Calculated properties

compound, space group, theory, remark, calculated blueshift of the absorption onset from the bandgap [eV], lowest photon energy with direct absorption coefficient α_dir ≥ 10 μm⁻¹ [eV], direct optical absorption coefficient α at λ = 589 nm [per μm], η_max of an ideal 0.5 μm thick solar cell (direct transitions only) [%]
Rb3ScSb2, "Ibam, no. 72", r2SCAN+rVV10 shifted to the HSE06 gap, -, 0.37, 2.23, 7.2, 20.6
Y2HfS5, Pnma, r2SCAN shifted to the HSE06 gap, -, 0.52, 3.29, 0.11, 10.7
Tl4SiSe4, C2/c, r2SCAN+rVV10 shifted to the HSE06 gap, -, 0.26, 2.38, 1.9, 18.9
BiSF, P63mc, r2SCAN shifted to the HSE06 gap, -, 0.34, 3.09, 0.00, 7.3
Ga2TeSe2, "I4_1md, no. 109", r2SCAN+rVV10 shifted to the HSE06 gap, -, 0.31, 3.28, 0.00, 6.4
CoFe3Sb2(PO4)6, "R3, no. 146", r2SCAN+U shifted to the HSE06 gap, -, 0.04, 4.25, 0.00, 7.3
In3SbTe6, "P2_1/m, no. 11", r2SCAN+rVV10 shifted to the HSE06 gap, -, 0.35, 1.19, 50, 7.2
CsPrTiSe4, "P2_1/m, no. 11", r2SCAN+rVV10 shifted to the HSE06 gap, 4f levels left out, 0.11, 2.91, 0.00, 9.6
TaMo2O8, "Cm, no. 8", r2SCAN+U shifted to the HSE06 gap, -, 0.23, 2.38, 0.90, 17.5
Fe4As5O13, "P-1, no. 2", r2SCAN+U shifted to the HSE06 gap, -, 0.04, 3.37, 0.62, 16.7
BaSrSi, "Pnma, no. 62", r2SCAN shifted to the HSE06 gap, -, 0.02, 1.38, 44, 6.8
Mn8O21, "P-1, no. 2", r2SCAN+U shifted to the HSE06 gap, -, 0.06, 1.67, 5.7, 29.7
Y2Ag2SeS3, Cm, r2SCAN shifted to the HSE06 gap, -, 0.60, 3.18, 0.014, 7.6
Bi9Si6O26, "P1, no. 1", r2SCAN shifted to the HSE06 gap, -, 0.12, 5.25, 2.9, 18.3
ordered CeTa0.5Nb0.5N3, "P2_1/c, no. 14", r2SCAN shifted to the HSE06 gap, -, 0.11, 1.68, 45, 27.9
Ca2ZnPN, P21/m, r2SCAN shifted to the HSE06 gap, -, 0.73, 3.04, 0.00, 9.6